r2SCAN predicts that monoclinic ordered Al₀.₆₂₅Ga₀.₃₇₅P₀.₇₅Sb₀.₂₅ in Cm has an average nearest-neighbor distance at the 4-coordinate P site of 2.396 Å.

r2SCAN gives monoclinic ordered In₀.₇₅Al₀.₂₅P in Cm an average nearest-neighbor distance at the 4-coordinate P site of 2.510 Å.

HSE06 predicts that SrZrSbPO8 in Cm has an average nearest-neighbor distance at the 4-coordinate P site of 1.542 Å.